HSE06 predicts that lithium tetrabromopalladate(II) (I4/m, #87) has a calculated band gap of 2.91 eV.

DD-r2SCANH with spin-orbit coupling gives silver tetrachloropalladate (C2/m, #12) a calculated band gap of 2.82 eV.

r2SCAN gives AgMo$_3$Te$_3$ (P6$_3$/m, #176) a calculated band gap of 0.00 eV.

r2SCAN+rVV10 predicts that TlMoCl4 (C2/m) has a calculated band gap of 2.21 eV.